Computed values

- ordered Al0.5In0.25Ga0.25Te (I222, #23): PET-OMat-S (machine-learned potential) (remark: doubtful: the cell and its end members may not have kept one structure) energy of mixing from In3GaTe4 and Al3GaTe4 in the I422 structure 59.77 meV/atom